First-principles data

As3 Ga2 In2 P1 [#115], neutral P_In center, 32-atom cell, chemical potentials of the pure elements; LDA (remark: doubtful: it includes the strain energy of another functional's geometry); formation energy: 2.26 eV
YPd9In2 [P4/mmm], neutral Pd vacancy (site 2 of 4), 24-atom cell, from the pure elements; r2SCAN; formation energy: 1.10 eV
Au12In3Bi [Amm2], neutral In interstitial, 32-atom cell, from the pure elements; PET-OMAD-S (machine-learned potential) (remark: doubtful: the cell, or its vacuum, may be too small for this result); formation energy: 1.65 eV
YAu2Ga2 [I4/mmm], neutral Y-on-Ga antisite, 25-atom cell, from the pure elements; PBEsol; formation energy: 0.15 eV
Mg1 Pb1 S1 Se1 [#10], neutral Mg_Pb center (next to 2 S and 4 Se), 32-atom cell, chemical potentials of the pure elements; r2SCAN; formation energy: -1.59 eV
InGa5AlSb7 [Cm], neutral Sb vacancy (site 4 of 7), 28-atom cell, from the pure elements; PET-OMat-S (machine-learned potential); formation energy: 1.94 eV
Ge5 Sn2 [#1], neutral Ge_Sn center (site 2 of 4), 28-atom host supercell, Sn-rich regime; r2SCAN; formation energy: -0.10 eV
C5 Ti1 Zr4 [#166], neutral N_i center, 30-atom cell, chemical potentials of the pure elements; LDA (remark: doubtful: it includes the strain energy of another functional's geometry); formation energy: 0.49 eV
F6 Fe1 Li1 Tl2 [#225], neutral He_i center, 30-atom cell, chemical potentials of the pure elements; r2SCAN; formation energy: 1.16 eV
As1 Au1 Se2 Y4 [#10], neutral V_Au center, 32-atom cell, chemical potentials of the pure elements; PBEsol; formation energy: 1.60 eV
Al3 In3 P1 Sb5 [#156], neutral P_Sb center (site 2 of 5), 36-atom cell, chemical potentials of the pure elements; r2SCAN; formation energy: -0.25 eV
Ag1 F6 Fr2 [#225], neutral V_Ag center, 36-atom cell, chemical potentials of the pure elements; PBEsol; formation energy: 6.59 eV
O4 Ta1 Y1 [#31], neutral V_O center (3-fold site), 24-atom cell, chemical potentials of the pure elements; PBEsol; formation energy: 6.00 eV
C4 Hf5 N2 Zr1 [#156], neutral V_C center (site 3 of 4), 48-atom cell, chemical potentials of the pure elements; PET-MAD-S 1.6 (machine-learned potential); formation energy: 1.88 eV
Al1 As4 In6 P3 [#8], neutral V_P center (site 2 of 3), 42-atom cell, chemical potentials of the pure elements; PBEsol; formation energy: 0.65 eV
HgNO3I [Pnma], neutral Cu interstitial, 48-atom cell, from the pure elements; r2SCAN+rVV10 (remark: doubtful: the cell isn't fully relaxed); formation energy: 1.25 eV
Mo8 Nb1 [#139], neutral C_i center, 27-atom host supercell, Nb-rich regime; PBEsol (remark: doubtful); formation energy: 1.09 eV
Al1 Pd6 Y1 [#123], neutral Y_Pd center (next to 8 Pd and 4 Y), 32-atom cell, chemical potentials of the pure elements; PBEsol; formation energy: 0.71 eV
Zn6S5Te [C2], neutral S vacancy (site 3 of 3), 36-atom cell, from the pure elements; r2SCAN; formation energy: 3.68 eV
Bi1 Cu1 Mo2 O8 [#1], neutral Bi_Mo center (5-fold site), 36-atom cell, chemical potentials of the pure elements; optPBE-vdW (remark: doubtful: it includes the strain energy of another functional's geometry); formation energy: 5.07 eV
PbSn3S4 [Pm], neutral S vacancy (site 2 of 4), 32-atom cell, from the pure elements; rVV10; formation energy: 2.17 eV
Al4 Cu9 [#215], neutral V_Cu center (site 4 of 6), 52-atom host supercell, Al-rich regime; vdW-DF3-opt1 (remark: doubtful); formation energy: 0.41 eV
Au2 Cu1 Zn4 [#166], neutral Cu_Zn center (13-fold site), 28-atom cell, chemical potentials of the pure elements; OFR2 (remark: doubtful: it includes the strain energy of another functional's geometry); formation energy: 0.32 eV
Cd1 Te3 Zn2 [#20], neutral V_Zn center (site 2 of 2), 24-atom cell, chemical potentials of the pure elements; PBEsol; formation energy: 2.27 eV
Se2 V1, neutral vanadium antisite on the Se site in a sheet, 36-atom host supercell, V-rich regime; PBEsol; formation energy: 1.92 eV
TiSnPt2Se8 [C2/m], neutral Pt-on-Se antisite (site 3 of 4), 24-atom cell, from the pure elements; LDA (remark: doubtful: it includes the strain energy of another functional's geometry); formation energy: 1.56 eV
Lu2Ge2O7 [C2/m], neutral O vacancy (site 2 of 3), 33-atom cell, from the pure elements; r2SCAN+rVV10; formation energy: 4.57 eV
Co1 Fe1 Si1 [#189], neutral V_Fe center, 27-atom cell, chemical potentials of the pure elements; MS-PBEl (remark: doubtful: it includes the strain energy of another functional's geometry); formation energy: 1.77 eV
Tl5Se2I [I4/mcm], neutral Se vacancy, 32-atom cell, from the pure elements; optB88-vdW (remark: doubtful: it includes the strain energy of another functional's geometry); formation energy: 2.26 eV
Al2 Ga1 In1 Sb4 [#111], neutral Sb_i center, 32-atom cell, chemical potentials of the pure elements; HSE06 (remark: doubtful: it includes the strain energy of another functional's geometry); formation energy: 0.96 eV
Hf2PtS6 [P-3m1], neutral Hf-on-Pt antisite, 36-atom cell, from the pure elements; OFR2 (remark: doubtful: it includes the strain energy of another functional's geometry); formation energy: -2.85 eV
CaYTeSe [R3m], neutral N interstitial, 28-atom cell, from the pure elements; PBEsol; formation energy: -1.18 eV